rev-vdW-DF2 predicts that IrH(PF$_3$) adsorbed on the Ir(111) surface (remark: some starts fell apart, so it may be short-lived) has a minimum Ir-Ir bond length between adsorbate and surface of 2.52 Å, an intramolecular Ir–P bond length of the adsorbed species of 2.16 Å, an intramolecular F–P bond length of the adsorbed species of 1.57 Å and an intramolecular Ir–H bond length of the adsorbed species of 1.61 Å.